ZnHf3N (space group #63) was studied in r2SCAN, where its average atomic basin volume of hafnium from Bader analysis equals 15.9 Å³, its average atomic basin volume of zinc from Bader analysis equals 21.8 Å³ and its average atomic basin volume of nitrogen from Bader analysis equals 11.9 Å³.
Within r2SCAN, Ag2Ca2Ba (space group #36) is found to have a (ρλ)_max (worst transport axis) of 32.0 ×10⁻¹⁶ Ω m².
Gd2Re2Si2B (space group C2/m) was studied in r2SCAN, where its local magnetic moment on Gd equals 7.02 μ_B and its local magnetic moment on Re equals -0.04 μ_B.
Within r2SCAN, Zn2Pd2Mg2Sc (space group #12) is found to have an average atomic basin volume of scandium from Bader analysis of 10.9 Å³, an average atomic basin volume of magnesium from Bader analysis of 6.1 Å³, an average atomic basin volume of palladium from Bader analysis of 26.0 Å³ and an average atomic basin volume of zinc from Bader analysis of 20.7 Å³.
Rh2Co3Ca2B4 (space group #69) was studied in r2SCAN, where its bare conduction-electron plasma energy Ep equals 3.09 eV, its lowest principal unscreened plasma frequency equals 2.67 eV, its lowest bulk plasmon energy equals 16.76 eV, its −ε′/ε″ (633 nm) equals 0.07, its solar absorptance αs (opaque) equals 46 % and its daylight transmission at 10 nm thickness equals 26 %.
Within r2SCAN, Ga2Eu3 (space group #15) is found to have an imaginary part of the interband dielectric function at 0.5 eV of 51, an imaginary part of the interband dielectric function at 0.75 eV of 41, an imaginary part of the interband dielectric function at 1 eV of 30, an imaginary part of the interband dielectric function at 1.25 eV of 25, an imaginary part of the interband dielectric function at 1.5 eV of 22 and an imaginary part of the interband dielectric function at 2 eV of 14.
Within r2SCAN+rVV10 shifted to the HSE06 gap, CaBa3Se4 (space group #65) is found to have a static index of refraction (electronic only) of 2.21, an electronic dielectric constant of 4.91, an index of refraction at 589 nm of 2.35, a long-wavelength birefringence of 0.003, a birefringence Δn at 589 nm of 0.006 and a constringence of 11.
CuSnB2O6 (space group #2) was studied in r2SCAN, where its E_form equals -1.98 eV/atom.